Calculated properties

According to ωB97M-V//ωB97X-D3(BJ), the gas-phase reaction Si(O)H(OH)⁻ → SiO(OH)⁻ + H (remark: not checked against measurements) has an energy of dissociation at 0 K of 1.59 eV.
At the ωB97M-V//ωB97X-D3(BJ) level, the gas-phase dissociation CF3CH2I⁻ → CF3CHI + H⁻ (parent molecule: 1,1,1-trifluoro-2-iodoethane) (remark: not checked against measurements) shows an energy of dissociation at 0 K of 4.59 eV.
According to ωB97M-V//ωB97X-D3(BJ), the TaO⁺ + Br dissociation pathway of isolated TaOBr⁺ (remark: not checked against measurements) has an energy of dissociation at 0 K of 3.75 eV.
At the ωB97M-V//ωB97X-D3(BJ) level, the gas-phase dissociation AlMe2Br⁺ → AlMe2 + Br⁺ (remark: not checked against measurements) shows an energy of dissociation at 0 K of 6.86 eV.
At the ωB97M-V//ωB97X-D3(BJ) level, the gas-phase dissociation HfCl4(NHMe2)⁻ → HfCl4⁻ + HNMe2 (remark: not checked against measurements) shows an energy of dissociation at 0 K of 0.75 eV.
According to ωB97M-V//ωB97X-D3(BJ), the gas-phase dissociation P(SiH3)2⁺ (rearranged) → P(SiH3)⁺ (rearranged) + SiH3 (remark: not checked against measurements) has an energy of dissociation at 0 K of 3.52 eV.
According to ωB97M-V//ωB97X-D3(BJ), the gas-phase reaction B(NCO)3⁻ → B(NCO)2 + NCO⁻ (remark: not checked against measurements) has an energy of dissociation at 0 K of 2.72 eV.
According to ωB97M-V//ωB97X-D3(BJ), the gas-phase dissociation SnH3(SMe)⁺ → SnH3⁺ + SMe (remark: not checked against measurements) has an energy of dissociation at 0 K of 1.88 eV.
According to ωB97M-V//ωB97X-D3(BJ), the gas-phase dissociation HfCl2(OMe)2⁺ → HfCl2(OMe)⁺ + OCH3 (remark: not checked against measurements) has an energy of dissociation at 0 K of 2.27 eV.
According to ωB97M-V//ωB97X-D3(BJ), the gas-phase dissociation TiCl3(NMe2)⁻ → TiCl3⁻ + NMe2 (remark: not checked against measurements) has an energy of dissociation at 0 K of 3.05 eV.
According to ωB97M-V//ωB97X-D3(BJ), the gas-phase dissociation WCp2⁺ → WCp⁺ + Cp (remark: not checked against measurements; a ground state's spin is unsure) has an energy of dissociation at 0 K of 6.52 eV.
According to ωB97M-V//ωB97X-D3(BJ), the gas-phase dissociation RhCp⁻ → Rh⁻ + Cp (remark: not checked against measurements; an atom's spin-orbit lowering may be too small) has an energy of dissociation at 0 K of 2.80 eV.
At the ωB97M-V//ωB97X-D3(BJ) level, C7F8⁻(g) → C6F5⁻(g) + CF3(g) (parent molecule: octafluorotoluene) (remark: not checked against measurements) shows an energy of dissociation at 0 K of 2.28 eV.
At the ωB97M-V//ωB97X-D3(BJ) level, the gas-phase dissociation Mo(NMe2)⁻ → Mo⁻ + NMe2 (remark: not checked against measurements) shows an energy of dissociation at 0 K of 2.22 eV.
According to ωB97M-V//ωB97X-D3(BJ), the gas-phase dissociation Ru(EtCp)Et(CO)⁺ → Ru(EtCp)(CO)⁺ + C2H5 (remark: not checked against measurements) has an energy of dissociation at 0 K of 2.25 eV.
At the ωB97M-V//ωB97X-D3(BJ) level, the gas-phase dissociation Ta(NMe2)⁻ → Ta⁻ + NMe2 (remark: not checked against measurements; an atom's spin-orbit lowering may be too small) shows an energy of dissociation at 0 K of 3.78 eV.
At the ωB97M-V//ωB97X-D3(BJ) level, the gas-phase dissociation RhCp(N2)⁻ → Rh(N2) + Cp⁻ (remark: not checked against measurements) shows an energy of dissociation at 0 K of 2.23 eV.
According to ωB97M-V//ωB97X-D3(BJ), gas-phase bond cleavage in Mo(O)H⁻ yielding MoH + O⁻ (remark: not checked against measurements; a ground state's spin is unsure) has an energy of dissociation at 0 K of 5.52 eV.
At the ωB97M-V//ωB97X-D3(BJ) level, the gas-phase dissociation MeNHNH2⁺ → NH2NHCH2 + H⁺ (parent molecule: methylhydrazine) (remark: not checked against measurements) shows an energy of dissociation at 0 K of 9.87 eV.
At the ωB97M-V//ωB97X-D3(BJ) level, gas-phase bond cleavage in CrS2⁻ yielding CrS + S⁻ (remark: not checked against measurements; unsure, as CCSD(T) disagrees; the double hybrid and the other functionals disagree; spin-contaminated) shows an energy of dissociation at 0 K of 4.30 eV.
According to ωB97M-V//ωB97X-D3(BJ), the gas-phase dissociation TiCp(OMe)⁺ → TiCp + OCH3⁺ (rearranged) (remark: not checked against measurements; a ground state's spin is unsure) has an energy of dissociation at 0 K of 6.21 eV.
At the ωB97M-V//ωB97X-D3(BJ) level, the gas-phase dissociation AlMeI⁻ → AlI + CH3⁻ (remark: not checked against measurements) shows an energy of dissociation at 0 K of 3.22 eV.
At the ωB97M-V//ωB97X-D3(BJ) level, the gas-phase dissociation InCpMe2⁺ → InMe2⁺ + Cp (remark: not checked against measurements) shows an energy of dissociation at 0 K of 0.97 eV.
According to ωB97M-V//ωB97X-D3(BJ), the gas-phase dissociation GaH(NH2)⁺ → Ga(NH2) + H⁺ (remark: not checked against measurements) has an energy of dissociation at 0 K of 7.95 eV.
At the ωB97M-V//ωB97X-D3(BJ) level, the gas-phase dissociation nOctSH⁻ (in loosely held pieces) → CH3CH2CH2CH2CH2CH2CH2CH2⁻ + SH (parent molecule: 1-octanethiol) (remark: not checked against measurements; the ion is at best metastable) shows an energy of dissociation at 0 K of 2.64 eV.
According to ωB97M-V//ωB97X-D3(BJ), the gas-phase dissociation ZnH(NiPr2)⁻ → Zn(NiPr2)⁻ + H (remark: not checked against measurements; the ion is at best metastable) has an energy of dissociation at 0 K of 1.85 eV.
At the ωB97M-V//ωB97X-D3(BJ) level, the gas-phase dissociation AlMe(NH3)⁺ → Al(NH3) + CH3⁺ (remark: not checked against measurements; a structure keeps a stray imaginary mode) shows an energy of dissociation at 0 K of 6.47 eV.
According to ωB97M-V//ωB97X-D3(BJ), the gas-phase dissociation B(OMe)2⁺ → B(OMe) + OCH3⁺ (rearranged) (remark: not checked against measurements) has an energy of dissociation at 0 K of 4.74 eV.
According to ωB97M-V//ωB97X-D3(BJ), gas-phase bond cleavage in SbCl2Br⁻ yielding SbCl2 + Br⁻ (remark: not checked against measurements) has an energy of dissociation at 0 K of 1.41 eV.
At the ωB97M-V//ωB97X-D3(BJ) level, C2F⁺ → F⁺ + C2 in the gas phase (parent molecule: fluoroethynyl radical) (remark: not checked against measurements; unsure, as CCSD(T) disagrees) shows an energy of dissociation at 0 K of 11.44 eV.
At the ωB97M-V//ωB97X-D3(BJ) level, the gas-phase reaction TiCl(OH)⁻ → Ti(OH)⁻ + Cl (remark: not checked against measurements) shows an energy of dissociation at 0 K of 5.31 eV.
At the ωB97M-V//ωB97X-D3(BJ) level, the gas-phase dissociation Mg(NMe2)(OH)⁺ → Mg(NMe2) + OH⁺ (remark: not checked against measurements; a structure keeps a stray imaginary mode) shows an energy of dissociation at 0 K of 10.35 eV.